At the r2SCAN level, Ba$_3$H$_5$ [P6$_3$/mcm, #193] shows a volume of 20 Å³/atom. At the r2SCAN level, Fe8N [I4/mmm] shows a shear modulus of 83 GPa and a Young's modulus of 217 GPa. According to r2SCAN+rVV10, Bi$_2$SnTe$_5$ [C2, #5] has a density of 7.19 g/cm³, an energy above competing phases of 13 meV/atom, a cohesive energy of 2.87 eV/atom and a states at Fermi level of 0.04 per eV per atom. According to r2SCAN, GaGe$_3$Mn$_4$Y$_2$ [Amm2, #38] has an energy of formation of -0.6 eV/atom. At the r2SCAN level, GaLuO [Pc, #7] shows a volume of 16 Å³/atom. At the r2SCAN level, YMo2N5 [Pnma] shows a density of 5.18 g/cm³, an energy above competing phases of 107 meV/atom and a cohesive energy of 5.67 eV/atom. According to r2SCAN, HfN2 [Pa-3] has a volume of 11 Å³/atom. According to r2SCAN, CCoNa [Cmce, #64] has a volume of 14 Å³/atom.